DFT results

Formula; Space group; Theory; Result
PdRu3Zr2Si3; Amm2, no. 38; HSE12; average DOS within approximately ±0.2 eV of the Fermi level 0.417 states/eV per atom
B2 TiRu; Pm-3m; r2SCAN; average DOS within approximately ±0.4 eV of the Fermi level 0.244 states/eV per atom